With DFT-r2SCAN, we obtain for La2YAlO6 in R-3 a mh* (harmonic average over directions) of 1.459 m0.
Calculations on YCd2PO6 in R-3 with DFT-PBEsol yield a mh* (harmonic average over directions) of 3.143 m0, an isotropic shear modulus μ (Hill approximation) of 81.09 GPa, a Young's modulus (Voigt–Reuss–Hill average) of 212.6 GPa, a Poisson's ratio (Hill) of 0.311 and an isotropic aggregate VP of 6.700 km s⁻¹.